Simulation summary

| Formula | Symmetry | Theory | Result |
|---|---|---|---|
| Cu₂LaBa₂TlO₇ | #25 | DFT-r2SCAN | volume 15 Å³/atom |
| GaKSb | #59 | r2SCAN+rVV10 | interband contribution to ε2 at 3 eV 7.2; interband contribution to ε2 at 5 eV 7.8 |